Simulation summary

## elementary step *N(CH<sub>3</sub>)<sub>2</sub> + *N<sub>2</sub>H<sub>4</sub> → *HN(CH<sub>3</sub>)<sub>2</sub> + *NH<sub>2</sub>NH on the Mo(111) surface
harmonic transition-state theory on rev-vdW-DF2 results
remark: this method missed its lab check on barriers
log10 of the forward reaction rate per site in s⁻¹ at unit coverages and 200 °C: 10.1
log10 of the forward reaction rate per site in s⁻¹ at unit coverages and 300 °C: 10.6
log10 of the forward reaction rate per site in s⁻¹ at unit coverages and 400 °C: 10.9
common logarithm of the rate constant of the back reaction in s⁻¹ per site, at 300 °C and unit coverages: 5.9

## *CHCCHCCHCHO → *CHCCHCCHCO + *H over Ru(0001)
harmonic transition-state theory on RPBE//rev-vdW-DF2 results
log₁₀ of the forward rate constant k<sub>f</sub> (s⁻¹) at 200 °C: 12.9
log₁₀ of the forward rate constant k<sub>f</sub> (s⁻¹) at 300 °C: 12.9
log₁₀ of the forward rate constant k<sub>f</sub> (s⁻¹) at 400 °C: 13.0
common logarithm of the rate constant of the back reaction in s⁻¹ per site, at 300 °C and unit coverages: 8.4
base-10 logarithm of the reactive sticking coefficient at 300 °C: 0.0

## reaction Rh(cod)(Cp)* → Rh(Cp)* + cod* on Rh(111), cod: 1,5-cyclooctadiene
harmonic transition-state theory on RPBE//rev-vdW-DF2 results
remark: DFT didn't follow the whole path; the reactant is unbound in this method, so this means little
log₁₀ of the forward rate constant k<sub>f</sub> (s⁻¹) at 200 °C: -6.8
log₁₀ of the forward rate constant k<sub>f</sub> (s⁻¹) at 300 °C: -3.2
log₁₀ of the forward rate constant k<sub>f</sub> (s⁻¹) at 400 °C: -0.7

## *CF<sub>3</sub>C(O)CC(CF<sub>3</sub>)O → *CF<sub>2</sub>C(O)CC(CF<sub>3</sub>)O + *F over Ir(211)
harmonic transition-state theory on RPBE//rev-vdW-DF2 results
log₁₀ of the forward rate constant k<sub>f</sub> (s⁻¹) at 200 °C: 1.0
log₁₀ of the forward rate constant k<sub>f</sub> (s⁻¹) at 300 °C: 3.1
log₁₀ of the forward rate constant k<sub>f</sub> (s⁻¹) at 400 °C: 4.6
common logarithm of the rate constant of the back reaction in s⁻¹ per site, at 300 °C and unit coverages: 0.5

## the reaction Ni(CH3N(CH2)CH2CH(CH3)O)* → Ni* + CH3N(CH2)CH2CH(CH3)O* on Ni-terminated δ-Ni2Si(100) (axes b < a < c)
harmonic transition-state theory on optB88-vdW//rev-vdW-DF2 results
remark: the same calculation in rev-vdW-DF2 missed its lab check on barriers; the barrier may be too low, as DFT didn't follow the whole path; DFT didn't follow the whole path
log₁₀ of the forward rate constant k<sub>f</sub> (s⁻¹) at 200 °C: 3.2
log₁₀ of the forward rate constant k<sub>f</sub> (s⁻¹) at 300 °C: 5.0
log₁₀ of the forward rate constant k<sub>f</sub> (s⁻¹) at 400 °C: 6.2
common logarithm of the rate constant of the back reaction in s⁻¹ per site, at 300 °C and unit coverages: 3.1

## the reaction Al(N(CH3)2)(C2H5)* → Al(N(CH3)2)* + C2H5* on Al-terminated Al3Ti(110)
harmonic transition-state theory on RPBE//rev-vdW-DF2 results
log₁₀ of the forward rate constant k<sub>f</sub> (s⁻¹) at 200 °C: 4.7
log₁₀ of the forward rate constant k<sub>f</sub> (s⁻¹) at 300 °C: 6.4
log₁₀ of the forward rate constant k<sub>f</sub> (s⁻¹) at 400 °C: 7.5

## the reaction SiI3N(CH3)2* → N(CH3)2* + SiI3* on Si-terminated NbSi2(10-12)
harmonic transition-state theory on r2SCAN+rVV10//rev-vdW-DF2 results
remark: the same calculation in rev-vdW-DF2 missed its lab check on barriers; only an estimate, as no saddle converged; further bonds break past the saddle
log₁₀ of the forward rate constant k<sub>f</sub> (s⁻¹) at 200 °C: 9.9
log₁₀ of the forward rate constant k<sub>f</sub> (s⁻¹) at 300 °C: 10.4
log₁₀ of the forward rate constant k<sub>f</sub> (s⁻¹) at 400 °C: 10.8
common logarithm of the rate constant of the back reaction in s⁻¹ per site, at 300 °C and unit coverages: -1.1
base-10 logarithm of the reactive sticking coefficient at 300 °C: -0.4

## Co(CH<sub>2</sub>CHCH<sub>2</sub>)(CO)<sub>2</sub>(ads) → Co(CH<sub>2</sub>CHCH<sub>2</sub>)(CO)(ads) + CO(ads) on mixed-terminated (Co/Si) CoSi(100)
harmonic transition-state theory on RPBE//rev-vdW-DF2 results
remark: the barrier may be too low, as DFT didn't follow the whole path
log₁₀ of the forward rate constant k<sub>f</sub> (s⁻¹) at 200 °C: 11.5
log₁₀ of the forward rate constant k<sub>f</sub> (s⁻¹) at 300 °C: 11.7
log₁₀ of the forward rate constant k<sub>f</sub> (s⁻¹) at 400 °C: 11.9
common logarithm of the rate constant of the back reaction in s⁻¹ per site, at 300 °C and unit coverages: 5.2